DFT results

Compound; System; Method; Remark; Si–F bond length [Å]; Minimum bond distance r_min(Si–Si) [Å]; d_max(Si–Si) [Å]; Surface–adsorbate Si–O bond length [Å]
silicon (100) surface in the 2×1 reconstruction with one fluorine atom bonded to each dimer atom; "surface Si atom (bonded to F and 3 Si, and to O of the adsorbate; 1.4 Å below the adsorbate-free surface's top heavy atom) beside reacted RuO4 (split into O2Ru (on Si) and 2 × O (on Si)), θ = 0.85 nm⁻²"; r²SCAN+rVV10; other products may be lower; 1.61; 2.36; 2.55; 1.80